Q: What does optPBE-vdW give for a neutral Te interstitial in BeZnSeTe (Pmm2) (32-atom cell, from the pure elements) (remark: doubtful: it includes the strain energy of another functional's geometry)?
A: The formation energy is 3.15 eV.

Task: estimate the SevenNet-l3i5 (machine-learned potential) result for a neutral hafnium vacancy in HfS6VZr (R3) (36-atom cell, from the pure elements) (remark: doubtful: it includes the strain energy of another functional's geometry).
Answer: formation energy 6.82 eV

Task: estimate the AM05 result for a neutral Ag-on-Al antisite in LiAgAl2Se4 (I-42m) (40-atom cell, from the pure elements) (remark: doubtful: it includes the strain energy of another functional's geometry).
Answer: formation energy 3.13 eV

Q: What does BEEF-vdW give for a neutral Ga-on-Ag antisite (site 2 of 4) in Sr2Ag5Ga3 (P-4m2) (30-atom cell, from the pure elements) (remark: doubtful: it includes the strain energy of another functional's geometry)?
A: The formation energy is -0.19 eV.

Task: estimate the DFT-PBEsol result for a neutral Sn-on-Si antisite (site 2 of 2) in SnGe9Si2 (Cm) (36-atom cell, from the pure elements).
Answer: formation energy 0.25 eV

Task: estimate the PET-OMat-S (machine-learned potential) result for a neutral Mg vacancy in Mg2AuIn (P4/mmm) (32-atom cell, from the pure elements).
Answer: formation energy 1.12 eV

Task: estimate the DFT-r2SCAN result for neutral oxygen at an interstitial site in Al2Cu9Ge (P4/mmm) (48-atom cell, from the pure elements).
Answer: formation energy -0.92 eV

Task: estimate the SevenNet-0 (machine-learned potential) result for a neutral tantalum vacancy in ordered TaW4.5Mo0.5 (I4/mmm) (24-atom cell, from the pure elements).
Answer: formation energy 3.51 eV

Task: estimate the MACE-MPA-0 (machine-learned potential) result for a neutral tantalum vacancy (site 2 of 3) in ordered Ta0.4375Nb0.5625 (Pm-3m) (32-atom cell, Nb-rich).
Answer: formation energy 2.58 eV

Task: estimate the DFT-HSE06 result for a neutral B interstitial in MgPt5Ga (P4/mmm) (28-atom cell, from the pure elements) (remark: doubtful: it includes the strain energy of another functional's geometry).
Answer: formation energy -0.96 eV

Task: estimate the DFT-PBEsol result for a neutral yttrium vacancy in Cu4GaY (Cmmm) (36-atom cell, from the pure elements).
Answer: formation energy 3.73 eV

Q: What does DFT-r2SCAN give for a neutral indium antisite on the titanium site (site 2 of 3) in AuIn4Ti5 (P4/mmm) (40-atom cell, from the pure elements)?
A: The formation energy is 0.90 eV.

Q: What does r2SCAN+SOC give for a neutral zirconium vacancy (site 1 of 3) in C7Hf2Zr5 (R-3m) (42-atom cell, from the pure elements) (remark: doubtful: it includes the strain energy of another functional's geometry)?
A: The formation energy is 9.82 eV.

Task: estimate the AM05 result for neutral hydrogen at an interstitial site in Mg2OS (Pmmn) (32-atom cell, from the pure elements) (remark: doubtful: it includes the strain energy of another functional's geometry).
Answer: formation energy 3.32 eV

Task: estimate the DFT-PBEsol result for a neutral Pt vacancy (4-fold site) in Y2Pt3AuGa4 (P-4m2) (30-atom cell, from the pure elements).
Answer: formation energy 1.63 eV

Task: estimate the DFT-r2SCAN result for a neutral calcium antisite on the palladium site (5-fold site) in AgCa2Pd3Sb4 (P-4m2) (30-atom cell, from the pure elements).
Answer: formation energy 1.17 eV

Task: estimate the DFT-HSE06 result for the neutral selenium self-interstitial in Cr3GaSe8Ti (R3m) (26-atom cell, from the pure elements) (remark: doubtful: it includes the strain energy of another functional's geometry).
Answer: formation energy 2.06 eV

Q: What does SCAN give for a neutral Xe interstitial in PtRh2S4 (I41/amd) (28-atom cell, from the pure elements) (remark: doubtful: it includes the strain energy of another functional's geometry)?
A: The formation energy is 7.37 eV.

Q: What does DFT-PBEsol give for neutral oxygen at an interstitial site in PdPtRuTa (Pmmm) (32-atom cell, from the pure elements)?
A: The formation energy is 0.36 eV.

Q: What does r2SCAN+SOC give for a neutral nitrogen vacancy (site 1 of 2) in CNNb2 (P-6m2) (48-atom cell, from the pure elements) (remark: doubtful: it includes the strain energy of another functional's geometry)?
A: The formation energy is 3.93 eV.

Task: estimate the DFT-r2SCAN result for a neutral As vacancy in In4P3As (P-4m2) (32-atom cell, from the pure elements).
Answer: formation energy 2.98 eV

Task: estimate the DFT-HSE06 result for a neutral nickel vacancy (site 3 of 4) in Ni9SbSn2 (I4/mmm) (48-atom cell, from the pure elements) (remark: doubtful: it includes the strain energy of another functional's geometry).
Answer: formation energy 0.47 eV

Q: What does vdW-DF3-opt2 give for a neutral palladium vacancy in In4Pd2Rh (I4/mmm) (28-atom cell, from the pure elements) (remark: doubtful: it includes the strain energy of another functional's geometry)?
A: The formation energy is 0.83 eV.

Task: estimate the rVV10 result for the neutral tantalum self-interstitial in Hf3Se8Ta (P-3m1) (36-atom cell, from the pure elements).
Answer: formation energy 1.24 eV

Task: estimate the DFT-PBEsol result for a neutral calcium vacancy in Al2CaZn4 (I4/mmm) (28-atom cell, from the pure elements).
Answer: formation energy 1.73 eV

Task: estimate the optPBE-vdW result for a neutral Ta-on-W antisite (next to 8 W) in TaW8 (I4/mmm) (27-atom cell, Ta-rich) (remark: doubtful: it includes the strain energy of another functional's geometry).
Answer: formation energy -0.33 eV

Task: estimate the DFT-r2SCAN result for a neutral nickel antisite on the tungsten site in NiTi2W (Fm-3m) (32-atom cell, from the pure elements).
Answer: formation energy -0.83 eV

Q: What does DFT-PBEsol give for a neutral potassium vacancy in KO3Ta (Cmmm) (30-atom cell, from the pure elements)?
A: The formation energy is 4.02 eV.

Q: What does mBEEF give for a neutral arsenic vacancy in AsHfRh (Pnma) (24-atom cell, from the pure elements) (remark: doubtful: it includes the strain energy of another functional's geometry)?
A: The formation energy is 3.48 eV.

Task: estimate the DFT-HSE06 result for a neutral Y vacancy (next to 3 S and 3 Se) in Y3SeS2 (P-3m1) (24-atom cell, from the pure elements) (remark: doubtful: it includes the strain energy of another functional's geometry).
Answer: formation energy 0.63 eV

Q: What does PET-OMat-S (machine-learned potential) give for a neutral Al vacancy in Heusler NbCo2Al (Fm-3m) (32-atom cell, from the pure elements)?
A: The formation energy is 3.36 eV.

Task: estimate the r2SCAN+rVV10 result for a neutral silver antisite on the scandium site in Ag4HfSc (P4/mmm) (24-atom cell, from the pure elements) (remark: doubtful: it includes the strain energy of another functional's geometry).
Answer: formation energy 1.72 eV